mBEEF gives Rh5Zn (space group P4/mmm, No. 123) a formation energy of -0.09 eV/atom.
GGA-PBEsol gives TiHf4AlC2 (space group P-6m2, No. 187) a formation energy of -0.59 eV/atom.
GGA-PBEsol gives ordered InAs0.2Sb0.8 (space group R3m, No. 160) a formation energy of -0.08 eV/atom.
GGA-PBEsol predicts that NiAu2Zn (space group P4/mmm) has a formation energy of -0.15 eV/atom.
r²SCAN gives Nb3SeTe8 (space group C2/m) (remark: doubtful: it includes the strain energy of another functional's geometry) a formation energy of -0.28 eV/atom.
r2SCAN+rVV10 gives Y2ScNiCu2Al3 (space group Amm2, No. 38) a formation energy of -0.53 eV/atom.
HSE predicts that In2Al5As6Bi (space group R3m, No. 160) (remark: doubtful: it includes the strain energy of another functional's geometry) has a formation energy of -0.42 eV/atom.
vdW-DF-cx gives HfSc2Mn3Ge3 (space group Amm2, No. 38) (remark: doubtful: it includes the strain energy of another functional's geometry) a formation energy of -0.52 eV/atom.
SevenNet-0 (machine-learned potential) gives Sc6Al2NO (space group Fm-3m) a formation energy of -1.40 eV/atom.
r²SCAN predicts that cubic perovskite BaNbO3 (space group Pm-3m) has a formation energy of -3.12 eV/atom.
GGA-PBEsol gives CaCoOS (space group Cmc21, No. 36) a formation energy of -1.60 eV/atom.
r2SCAN+SOC gives Ti2WC2Si (space group P3m1, No. 156) a formation energy of -0.60 eV/atom.